First-principles data

[r²SCAN] Zr₂SiAsSe₂ [P-4m2]: lowest principal value of ρe-ph at 300 K from the r2SCAN functional = 25.19 μΩ-cm
[a calculation of effective masses (r2SCAN on HSE06's structure, without spin-orbit coupling)] RbAcO2 [R-3m]: averaged hole mass from the r2SCAN meta-GGA = 1.34 mₑ, electron DOS mass = 0.39 mₑ, electron effective mass in the lightest direction = 0.38 mₑ, largest principal value of the conduction-band effective mass tensor = 0.45 mₑ, vertical energy gap from the conduction band edge to the next band up = 2.45 eV, m*_DOS,h = 3.91 mₑ
[r2SCAN+rVV10] Y₂CI₂ [P-3m1]: calculated density = 5.46 g cm⁻³, signed distance to the hull of all other phases (positive above) = -7 meV per atom, E_coh per atom = 5.07 eV atom⁻¹
[r2SCAN+rVV10] thallium tellurite [Pna2₁]: ΔEf = -1.00 eV atom⁻¹
[r²SCAN] MgPt₂Al [P4/mmm]: hyperbolic bandwidth = 0.00 eV, chroma = 4, CIE L* = 79, CIELAB red–green component = 4, color coordinate b* = 1, minimum principal-axis plasma energy ħω_p,min = 6.12 eV
[DFT-LDA] CaAu₂Ge₂ [P4/nmm]: magnetic moment = 0.00 Bohr magnetons per atom
[r2SCAN+rVV10] InGaSbSe₂ [R-3m]: calculated density = 5.35 g cm⁻³, E_coh per atom = 3.26 eV atom⁻¹
[GGA-PBEsol] MgPd₆BBi [P4/nmm]: full-QHA αV/3 at 300 K (PBEsol) = 13.2 ×10⁻⁶ K⁻¹, fraction of the positive thermal expansion canceled by negative-Grüneisen modes at 300 K (PBEsol) = 0.0 %
[HSE] Na₃SeF [Pm-3m]: theoretical band gap Eg = 3.25 eV
[r²SCAN] LiCdSn₄ [P4/mmm]: atomic volume = 24.6 A^3/atom
[r²SCAN] Yb₇Au₃ [P6₃mc]: ΔEf = -0.65 eV atom⁻¹
[r²SCAN] LiPt₂Hg [P4/mmm]: bulk resistivity at room temperature = 7.7 μΩ-cm
[r2SCAN, for the best-conducting or the mean polarisation] BaTl6 [R-3m]: energy of the lowest-lying plasmon mode for the most conducting or the mean polarization = 9.70 eV
[r²SCAN] LaY [P4/mmm]: ΔEf = 0.05 eV atom⁻¹
[r²SCAN] Mg2RhSb [Fm-3m]: magnetic moment = 0.00 Bohr magnetons per atom
[r²SCAN] NiAuSn₂ [P-3m1]: bulk resistivity at room temperature = 11.1 μΩ-cm